YLa<sub>3</sub>O<sub>6</sub> [Ia-3] | r²SCAN | mean La Bader volume 20.0 Å^3 | mean Y Bader volume 13.5 Å^3 | mean O Bader volume 17.0 Å^3
C<sub>5</sub>H<sub>7</sub>ClN<sub>2</sub>NiO<sub>4</sub> [Pna2<sub>1</sub>] | r2SCAN+rVV10 | calculated E<sub>gap</sub> 1.85 eV
SnIn<sub>2</sub>Au<sub>7</sub>Sb<sub>2</sub> [C2/m] | r²SCAN | principal component of the electric field gradient at the antimony site 10.9 ×10²¹ V/m² | η<sub>Q</sub>(Sb) 0.49 | Sb quadrupolar coupling constant C<sub>Q</sub> (absolute value) 143 MHz | highest ν<sub>NQR</sub>(Sb) 41.0 MHz
V<sub>2</sub>MgO<sub>4</sub> [P1] | HSE | calculated E<sub>gap</sub> 2.56 eV
Li7N2Cl [R-3m] | r2SCAN shifted to the HSE06 gap | calculated absorption onset energy minus bandgap 0.23 eV | threshold energy for direct absorption of 10 per micrometer 3.26 eV | absorption coefficient at 589 nm from direct transitions 0.00 per μm | theoretical maximum power conversion efficiency of a 0.5 μm thick solar cell from direct absorption 7.6 %
Ca3Pd2Ga3Ge [P-62m] | r²SCAN | Pd quadrupolar coupling constant C<sub>Q</sub> (absolute value) 216 MHz | highest ν<sub>NQR</sub>(Pd) 64.8 MHz | principal component of the electric field gradient at the gallium site -5.95 ×10²¹ V/m² | η<sub>Q</sub>(Ga) 0.54 | Ga quadrupolar coupling constant C<sub>Q</sub> (absolute value) 24.6 MHz | highest ν<sub>NQR</sub>(Ga) 12.9 MHz
Sn<sub>4</sub>IrLa<sub>2</sub> [Amm2] | r²SCAN | real permittivity ε′ at 633 nm 4.2 | imaginary part of the dielectric function at 633 nm 18
TlFeSe<sub>2</sub>O<sub>8</sub> [R-3] | r2SCAN+U | calculated E<sub>gap</sub> 2.47 eV